First-principles data

C$_2$F$_6$SiTi$_6$ [P-31m] / rev-vdW-DF2 (remark: doubtful: the cell and its end members may not have kept one structure) / enthalpy of mixing ΔH$_{mix}$ from the P-3m1 end members Ti$_2$CF$_2$ and Ti$_2$SiF$_2$: 129.8 meV atom⁻¹